DFT results

hexagonal MoTe2(0001) on a tetragonal SnO2(100) substrate by r²SCAN+rVV10 with HSE06 band edges → valence offset (film less substrate) 2.90 eV, conduction offset (film less substrate) 1.26 eV